At the hybrid DFT (HSE06) level, Na<sub>2</sub>InGaH<sub>4</sub> (Amm2, orthorhombic) (uniaxial strain ∥ [001]: +2.4%) shows a lowest optical phonon frequency at Γ (imaginary shown as negative) of -38.68 cm^-1. According to DFT (PBEsol), ScLa<sub>2</sub>Ga<sub>3</sub> (P4/mmm, tetragonal) has a cell volume per atom of 23.0 Å³ per atom.